Computed values

Calculations on Ga30In6N36 containing strontium as an impurity with HSE06 multiphonon capture (equal parabolas, linear coupling) plus radiative capture yield a log₁₀ of the hole capture coefficient C_p of -6.53 cm³/s. Calculations on Cd in Ga32In4N36 with VASP (HSE06 on PBE+U geometries) yield a log₁₀ of the hole capture coefficient C_p of -6.34 cm³/s and an electron capture coefficient (radiative) of 0.431 10⁻¹³ cm³/s. Calculations on GaN containing beryllium as an impurity with HSE06 multiphonon capture (equal parabolas, linear coupling) plus radiative capture yield a log₁₀ of the hole capture coefficient C_p of -4.23 cm³/s. With HSE06 multiphonon capture (equal parabolas, linear coupling) plus radiative capture, we obtain for Al16Ga20N36 containing barium as an impurity a log₁₀ of the hole capture coefficient C_p of -12.0 cm³/s. With HSE06 multiphonon capture (equal parabolas, linear coupling) plus radiative capture, we obtain for Al13Ga23N36 containing magnesium as an impurity a log₁₀ of the hole capture coefficient C_p of -4.30 cm³/s. With HSE06 multiphonon capture (equal parabolas, linear coupling) plus radiative capture, we obtain for Al30Ga6N36 containing strontium as an impurity a log₁₀ of the hole capture coefficient C_p of -10.7 cm³/s. With HSE06 multiphonon capture (equal parabolas, linear coupling) plus radiative capture, we obtain for Na–O in AlN a log₁₀ of the hole capture coefficient C_p of -9.95 cm³/s. Calculations on the lithium–oxygen complex in Al3Ga33N36 with HSE06 multiphonon capture (equal parabolas, linear coupling) plus radiative capture yield a log₁₀ of the hole capture coefficient C_p of -5.93 cm³/s. Calculations on C in Al21Ga9In6N36 with HSE06 multiphonon capture (equal parabolas, linear coupling) plus radiative capture yield a log₁₀ of the hole capture coefficient C_p of -10.2 cm³/s.